Computed values

Si on Se's site in free-standing monolayer 1T-PtSe2 by HSE06 → q at EF = E_VBM + Eg/2 0.00 e, highest thermodynamically stable charge state 0.00 e, lowest accessible stable charge state q -1 e
interstitial H inside the layer in free-standing monolayer 2H-MoSe2 by HSE06 → q at EF = E_VBM + Eg/2 1 e, highest thermodynamically stable charge state 1 e, lowest accessible stable charge state q 0.00 e
freestanding 1T-SnS₂ monolayer with one Au adatom by HSE06 (remark: a charge is only barely stable) → q at EF = E_VBM + Eg/2 1 e, highest thermodynamically stable charge state 1 e, lowest accessible stable charge state q -1 e
Cr on Mo's site beside an adatom of H in free-standing monolayer 2H-MoS2 by HSE06 → q at EF = E_VBM + Eg/2 0.00 e, highest thermodynamically stable charge state 1 e, lowest accessible stable charge state q -1 e
Cr substituting for Mo adjacent to V_Te in free-standing monolayer 2H-MoTe₂ by rev-vdW-DF2 → q at EF = E_VBM + Eg/2 0.00 e
substitutional C on the Te site in freestanding 2H-WTe₂ monolayer by HSE06 → q at EF = E_VBM + Eg/2 0.00 e, highest thermodynamically stable charge state 0.00 e, lowest accessible stable charge state q -1 e
Mo_ad on free-standing ML 2H-WSe₂ by rev-vdW-DF2 → q at EF = E_VBM + Eg/2 0.00 e
Sn on O's site in free-standing monolayer SnO by HSE06 (remark: a further charge may be stable) → q at EF = E_VBM + Eg/2 0.00 e, highest thermodynamically stable charge state 2 e, lowest accessible stable charge state q -2 e
cobalt substituting for tungsten next to one hydrogen adatom in free-standing monolayer 2H-WS₂ by HSE06 → q at EF = E_VBM + Eg/2 0.00 e, highest thermodynamically stable charge state 1 e, lowest accessible stable charge state q -1 e
S_int inside the layer in free-standing GaS monolayer by HSE06 → q at EF = E_VBM + Eg/2 0.00 e, only stable defect charge 0.00 e
vanadium on B's site in free-standing monolayer h-BN by HSE06 → q at EF = E_VBM + Eg/2 0.00 e, highest thermodynamically stable charge state 1 e, lowest accessible stable charge state q -1 e
substitutional defect O_S in an unsupported 1T-HfS₂ sheet one monolayer thick by rev-vdW-DF2 → q at EF = E_VBM + Eg/2 0.00 e
adatom of H on the S face on free-standing monolayer WSSe (Janus 2H) by r²SCAN+rVV10 → q at EF = E_VBM + Eg/2 1 e
Bi-substitutional Cl in freestanding ML BiOCl by dielectric-dependent range-separated hybrid r²SCAN → q at EF = E_VBM + Eg/2 -2 e, highest thermodynamically stable charge state 2 e, lowest accessible stable charge state q -2 e
substitutional defect Sb_Sn in an unsupported 1T-SnSe₂ sheet one monolayer thick by r²SCAN+rVV10 → q at EF = E_VBM + Eg/2 0.00 e
Mg on Ga's site in free-standing monolayer GaSe by HSE06 → q at EF = E_VBM + Eg/2 -1 e, highest thermodynamically stable charge state 1 e, lowest accessible stable charge state q -1 e
C_S in free-standing puckered monolayer GeS by r²SCAN+rVV10 → q at EF = E_VBM + Eg/2 0.00 e
same-plane pair of adjacent tellurium vacancies in an isolated GaTe monolayer by dielectric-dependent range-separated hybrid r²SCAN → q at EF = E_VBM + Eg/2 0.00 e, highest thermodynamically stable charge state 2 e, lowest accessible stable charge state q -2 e
V_W in free-standing monolayer WSi₂N₄ by r²SCAN+rVV10 (remark: a further charge may be stable) → q at EF = E_VBM + Eg/2 -1 e
Se on Sn's site in free-standing monolayer SnSe (puckered) by r²SCAN+rVV10 → q at EF = E_VBM + Eg/2 -2 e
P on Sb's site in free-standing monolayer antimonene (buckled honeycomb) by rev-vdW-DF2 → q at EF = E_VBM + Eg/2 0.00 e
substitutional Cl on the S site of freestanding single-layer Janus MoSSe (2H phase) by rev-vdW-DF2 → q at EF = E_VBM + Eg/2 1 e
C_P in free-standing monolayer phosphorene by r²SCAN+rVV10 → q at EF = E_VBM + Eg/2 0.00 e